Computed values

Q: What does r2SCAN+rVV10 give for a Pca2_1 ZrO2 (111) slab in vacuum (8 cation layers) (polar axis c, with 1 × (F⁻ added on the positive face and O replaced by F on the negative face) per 46 Å² cell) (remark: not checked against measurements)?
A: The relaxation of the metal-layer spacing d_1,2 compared with the bulk crystal (first layer on the positive side of the polarization) is 0.2 %, the relaxation of the metal-layer spacing d_2,3 compared with the bulk crystal (first layer on the positive side of the polarization) is -0.2 %, the relaxation of the metal-layer spacing d_3,4 compared with the bulk crystal (first layer on the positive side of the polarization) is -0.1 %, the relaxation of the metal-layer spacing d_4,5 compared with the bulk crystal (first layer on the positive side of the polarization) is 0.0 %, the relaxation of the metal-layer spacing d_5,6 compared with the bulk crystal (first layer on the positive side of the polarization) is 0.0 % and the relaxation of the metal-layer spacing d_6,7 compared with the bulk crystal (first layer on the positive side of the polarization) is 0.2 %.

Q: What does B3LYP-D4/C-PCM give for the cleavage of the Si–O bond by aqueous H2PO4⁻ in the Si(OH)F2-OSiH3 cluster model of SiO2 (3 further explicit waters, etchant at 1 mol/L, associative path) (remark: this method missed its lab check)?
A: The Gibbs free energy rise ΔG (25 °C, between the two barrier-defining points of ωB97M-V) is 36.3 kJ mol⁻¹.

Task: estimate the HSE06 (relaxed in HSE06) result for O interstitial in an amorphous In-Zn mixed oxide (In:Zn = 2:1 by moles of metal) (at a site where it rests at charge 0 as a peroxide ion, with O bonded to Zn at 2.03 Å, In at 2.18 Å, Zn at 2.44 Å, and O bonded to Zn at 2.09 Å, In at 2.28 Å, In at 2.56 Å) (remark: a learned potential made the glass; not checked against measurements, and a related check on crystals missed; the RPA puts such levels lower in energy; one site in one model).
Answer: charge-state transition level (0/2-) under the CBM 0.38 eV

Task: estimate the HISS result for O vacancy in the vicinity of the a-In3GaZn2O8/a-HfO2 interface (0.1 Å into the amorphous HfO2 from interface 2, at a site bonded to 2 Hf + 1 Zn) (remark: one site in one model; one charge is only metastable; a nearby site is lower; a lower state of another sort isn't counted; a lower structure may be missing; the same calculation in HSE06 missed its lab check).
Answer: trap energy ET − EV for the +2/0 transition, with respect to the a-In3GaZn2O8 valence band 4.51 eV

Task: estimate the rev-vdW-DF2 result for Al(CH3)I* dissociation into AlI* and CH3* on the Al-terminated θ-CuAl2(001) surface.
Answer: d(Al–C) at the transition state for the bond being cleaved 2.50 angstrom, imaginary frequency of the transition state (magnitude, rigid slab) 57 cm-1, net charge on the adsorbate at the saddle point (Bader partitioning) -0.71 e and ΔZPE‡ (forward) -0.02 eV

Task: estimate the transition-state theory on rev-vdW-DF2//r2SCAN+rVV10 result for the reaction MoCl5 → MoCl4* + Cl* at a full inhibitor layer of methanesulfonic acid (bound by MeSO3H → CH3SO3* + ½ H2; 6.1 per nm²), less one molecule per cell, on bare W(110) (1.48 nm² cell, gas at 10 Pa) (remark: not checked against measurements; from a constrained structure, not a true saddle; the inhibitors move aside, over an unknown barrier; with estimated vibrations).
Answer: Arrhenius activation energy referenced to the adsorbed state at 400 °C 2.46 eV, log10 of the rate constant from the adsorbed state in s⁻¹ at 400 °C -5.2, log10 of the backward rate constant (s⁻¹) at 400 °C -3.0 and log₁₀ of the forward reaction rate per surface site (s⁻¹) at 400 °C, back reaction ignored -6.4

Q: What does r²SCAN give for C interstitial at the C-core 30° basal Shockley partial dislocation in CSi (P63mc) (4H polytype, Burgers vector 1/3⟨1-100⟩, line along ⟨11-20⟩, glide plane (0001), core structure: glide set, with its core atoms paired along the line, one defect per 12.3 Å of line) (remark: this method missed its lab check in Si; the core shifts or is rebuilt, so it depends on the defects' spacing)?
A: The Eb to the dislocation (Eb > 0 attractive), EF − E_VBM = 0.44 eV is 4.38 eV and the Eb to the dislocation (Eb > 0 attractive), EF − E_VBM = 1.85 eV is 4.77 eV.

Q: What does ωB97M-V//ωB97X-D3(BJ) give for the gas-phase dissociative ionization e⁻ + Zr(vinyl)(OMe)3 → Zr(vinyl)(OMe)2 + OCH3⁺ (rearranged) + 2 e⁻ (remark: not checked against measurements)?
A: The thermochemical reaction threshold ΔE(0 K) is 12.06 eV.

Task: estimate the PBE0-D3(BJ)/SMD//B3LYP-D4 result for the aqueous oxidation of the Si-H bond of Si(OSiH3)2(SiH3)-H (a cluster model of silicon's native oxide) by HO2⁻ (3 further explicit waters, etchant at 1 mol/L, multistep oxidation) (remark: this method missed its lab check).
Answer: reactant-complex free energy at 25 °C, referenced to the free reactants 27.0 kJ mol⁻¹, Gibbs energy of the addition intermediate at 25 °C measured from the isolated reactants -3.1 kJ mol⁻¹, Gibbs energy at 25 °C of the second activated complex (formation of H–O, scission of Si–H and O–O, transfer of hydrogen) taking the separated reactants as zero 37.4 kJ mol⁻¹ and ΔG(separated reactants → product complex) at 25 °C -463.4 kJ mol⁻¹

Q: What does PBE0-D3(BJ) give for the gas-phase reaction Zr(OiPr)4 + H2O → Zr(OH)(OiPr)3 + iPrOH (remark: not checked against measurements; a structure keeps a stray imaginary mode)?
A: The reaction enthalpy change, ΔH_rxn (298 K) is 13.3 kJ mol⁻¹ and the entropy of reaction at 298 K and 1 bar is 38 J/(mol K).

Q: What does harmonic transition-state theory on r2SCAN+rVV10//rev-vdW-DF2 give for cleavage of bromine from surface-bound AlBr2I, with AlBrI and Br both staying adsorbed, on Al3Ta(110) terminated by aluminum (remark: the same calculation in rev-vdW-DF2 missed its lab check on barriers)?
A: The base-10 logarithm of the forward reaction rate constant in s⁻¹ at 200 °C is 7.8, the base-10 logarithm of the forward reaction rate constant in s⁻¹ at 300 °C is 8.6, the base-10 logarithm of the forward reaction rate constant in s⁻¹ at 400 °C is 9.2, the log10 of the reverse rate constant in s⁻¹ at 300 °C, per site at unit coverages is 11.5 and the log10 of the reactive sticking probability at 300 °C is 0.0.

Q: What does r2SCAN+rVV10 give for the band of the Si-C stretch of CH3 bonded to Si (mixed with the motion of the slab's own bonds; one mode per cell) at the reacting site after the step O-H* + SiMe3Cl → O-SiMe3* + HCl on amorphous SiO2 surface carrying 4.1 × 10¹⁴ OH/cm² (1.5 nm² cell) (remark: such values missed their lab check in r2SCAN+rVV10; one small patch, and a learned potential made the glass; the product may have lower forms; less sure, as it couples to atoms that were held)?
A: The harmonic wavenumber is 703 cm-1.